First-principles data

When the band of the rock of CH3 bonded to C (mixed with the rock of CH3 bonded to N; C-C stretch of CH3 bonded to C; the higher in wavenumber of 2 such; 4 modes per cell) at the reacting site after the step O-H* + Hf(NEtMe)4 → O-Hf(NEtMe)3* + HNEtMe on Ge(100)-(2×1), with one OH and one H on each dimer, and every OH on the same side of the row (1.3 nm² cell) is calculated with r2SCAN+rVV10 (remark: the product may have lower forms), the participation of the named motion in the band is 35 %. When the band of the skeletal bend at CH bonded to two C and Hf (mixed with the skeletal bend at Hf bonded to five C, N and two O; bend of CH bonded to two C and Hf; 2 modes per cell) at the reacting site before the step O-H* + (O)2Hf(C5H5)(NMe2)* → (O)3Hf(C5H5)* + HNMe2 (earlier: HfCp(NMe2)3 binds at O-H and loses NMe2 as HNMe2, then the grafted group loses NMe2 as HNMe2 to another O-H) on amorphous SiO2 with 4.1 OH per nm² (1.5 nm² cell) is calculated with r2SCAN+rVV10 (remark: one small patch, and a learned potential made the glass), the participation of the named motion in the band is 55 %. We ran r2SCAN+rVV10 on the band of the C-C stretch of CH3 bonded to C (mixed with the rock of CH3 bonded to C; skeletal bend at S bonded to C and three Ru; one mode per cell) at the reacting site after the step EtSH → SEt* + H* (EtSH dissociates at a bond to H) on bare Ru(0001) (1.0 nm² cell) (remark: the product may have lower forms) and found that its participation of the named motion in the band is 61 %. When the band of the wag of NH2 bonded to Hf and Si (mixed with the symmetric N-C stretch of CH3 bonded to N; one mode per cell) at the reacting site after the step N-H* + Hf(NMe2)4 → N-Hf(NMe2)3* + HNMe2 on β-Si3N4(10-10) with 4.5 NH2 and 4.5 NH per nm² (1.3 nm² cell) is calculated with r2SCAN+rVV10 (remark: the product may have lower forms), the participation of the named motion in the band is 47 %. We ran r2SCAN+rVV10 on the band of the bend of CH bonded to two C and Hf (mixed with the C-C stretch of CH bonded to two C and Hf; the 3rd highest in wavenumber of 6 such; 6 modes per cell) at the reacting site after the step Si-H* + Hf(MeCp)2Me(OMe) → Si-Hf(MeCp)2(OMe)* + CH4 on Si(100)-(2×1), with one H on each dimer atom (1.2 nm² cell) (remark: the product may have lower forms) and found that its participation of the named motion in the band is 59 %. When the band of the skeletal bend at N bonded to two C and two Rh (mixed with the skeletal bend at Rh bonded to N and 9 Rh; the lower in wavenumber of 2 such; one mode per cell) at the reacting site before the step NMe2* + H* → HNMe2 (earlier: HNMe2 dissociates at a bond to H) on bare Rh(111) (1.0 nm² cell) is calculated with r2SCAN+rVV10, the participation of the named motion in the band is 52 %. When the band of the antisymmetric deformation of CH3 bonded to Ir (mixed with the antisymmetric deformation of CH3 bonded to Pt; 2 modes per cell) at the reacting site after the step Pt(MeCp)Me3 → Pt(MeCp)Me2* + Me* on clean Ir(111) (cell area 1.0 nm²) is calculated with r2SCAN+rVV10 (remark: other bonds also changed, which the equation doesn't show; the product may have lower forms), the participation of the named motion in the band is 64 %. When the band of the bend of NH bonded to two Mo and N (the lower in wavenumber of 2 such; one mode per cell) at the reacting site after the step N2H4 → NHNH2* + H* (N2H4 dissociates at a bond to H) on clean Mo(110) (cell area 1.1 nm²) is calculated with r2SCAN+rVV10 (remark: the product may have lower forms), the participation of the named motion in the band is 74 %. We ran r2SCAN+rVV10 on the band of the bend of CH bonded to two C and Ru (mixed with the C-C stretch of CH bonded to two C and Ru; the highest in wavenumber of 6 such; 2 modes per cell) at the reacting site after the step O-H* + RuCp2 → O-Ru(C5H5)* + CpH on hydroxylated m-HfO2(-111) surface (OH coverage: 2.3 nm⁻² terminal, 2.3 nm⁻² bridging) (cell area 1.3 nm²) (remark: the product may have lower forms) and found that its participation of the named motion in the band is 52 %.